Calculated properties

Formula	Symmetry	Case	Method	Remark	Metastable (1-/0) CTL above the VBM [eV]
monoclinic HfO2	P21/c	La on Hf's site next to La on Hf's site	DFT (r2SCAN)	the host may rearrange around La_Hf–La_Hf(0)	0.51